Simulation summary

With SCAN, we obtain for SnGeBi2Te5 [P1] (P1 order with 44% unlike pairs) (remark: doubtful: it includes the strain energy of another functional's geometry) a ΔE_f of -0.10 eV atom⁻¹.
As measured, MnS (α, Fm-3m) at ambient pressure has an ordered moment of 5 μB (for Mn, 4.2 K). Calculations on MnS [#194] (P = 3 GPa) with DFT (PBE) yield a DOS at the Fermi level of 0.093 states/eV per atom and a highest spin magnetic moment among all atomic sites of 3.742 μB.